Calculated properties

At the DFT (PBEsol) level, BaBTe₃ (P1, no. 1) shows a lowest optical phonon at the zone centre (negative if imaginary) of 31.64 cm⁻¹. According to DFT (PBEsol), Au₅In (P4/mmm, no. 123) has a lowest optical phonon at the zone centre (negative if imaginary) of 40.46 cm⁻¹. According to PET-OMAD-S+D3(BJ) (machine-learned potential), CdZn₂HgSeTe₃ (Cm, no. 8) (+2% biaxial strain in the (001) plane, other dimensions held) has a lowest optical phonon at the zone centre (negative if imaginary) of 23.20 cm⁻¹. According to MACE-MPA-0 (machine-learned potential), rock-salt ScSe (Fm3̄m, no. 225) (+2% biaxial strain in the (001) plane, other dimensions held) has a lowest optical phonon at the zone centre (negative if imaginary) of 163.7 cm⁻¹. According to DFT (PBEsol), MgHg3STe3 (Amm2) has a lowest optical phonon at the zone centre (negative if imaginary) of 19.11 cm⁻¹. At the HSE12 level, VWIrPt (Pmmm, no. 47) shows a lowest optical phonon at the zone centre (negative if imaginary) of 93.73 cm⁻¹. According to HSE06 hybrid DFT, Ni₃Al₂Sn (P3̄m1, no. 164) has a lowest optical phonon at the zone centre (negative if imaginary) of 96.03 cm⁻¹. At the DFT (PBEsol) level, Nb₁₀SnPb (C2/m, no. 12) (-1.5% uniaxial strain along [100]) shows a lowest optical phonon at the zone centre (negative if imaginary) of 62.48 cm⁻¹.